Simulation summary

am-SiO2 with a surface concentration of 4.1 Si-CH3 moieties per nm², F atom (in a molecule with no bond to the surface; bonded to C; one of 6 alike) of intact adsorbed hexafluoroacetylacetone (enol), surface concentration Γ = 0.69 nm⁻²; r2SCAN+rVV10 (remark: one small patch, and a learned potential made the glass; at best metastable, as a reacted form is lower); fluorine–carbon bond length: 1.35 angstrom; z − z(top heavy atom of the adsorbate-free surface): 1.8 angstrom